r2SCAN+rVV10//rev-vdW-DF2 predicts that P2 adsorbed on Mo(110) (remark: the same calculation in rev-vdW-DF2 missed its lab check; some starts fell apart, so it may be short-lived) has a formation energy with PH3(g) and H2(g) as reference states of -3.58 eV. RPBE//rev-vdW-DF2 gives the (111) surface plane of monoclinic CuAl [C2/m] (outer planes as cut: Al2/Cu2/Al2/Cu at depths of 0.0/0.4/0.7/1.5 Å, axes: 12.1 × 4.1 × 6.9 Å) (remark: not checked against measurements) a work function of 4.17 eV. RPBE predicts that a Ga substitutional on Zr (GaZr) in rock-salt zirconium nitride [Fm-3m] (remark: not checked against measurements) has a principal value of the isotropic elastic dipole tensor, P (positive = expansive) of -3.1 eV. RPBE//r2SCAN+rVV10 gives the reaction O-GaMe2* + NH2 → O-GaMe(CH2)* + NH3 (hydrogen abstraction by a radical; following O-H* + GaMe3 → O-GaMe2* + CH4; the grafted Ga is bonded to one O and one OH of the surface) on α-cristobalite SiO2(101) surface with 4.9 single silanol groups/nm² (1.63 nm² cell) (remark: not checked against measurements) an energy of the separated products relative to the separated reactants of -0.32 eV, a ΔE_rxn from separated reactants to products still adsorbed on the surface of -0.69 eV and a ΔE_des (gaseous product) of 0.37 eV.